Compound	System	Theory	Remark	ΔE_seg from a substitutional site in bulk MoSi2 (negative = attractive) [eV]
arsenic substituting for silicon at the (211) twin boundary in C11b MoSi2	substituting on the most compressed Si site, one solute atom per 0.85 nm²	r2SCAN	not checked against measurements	0.15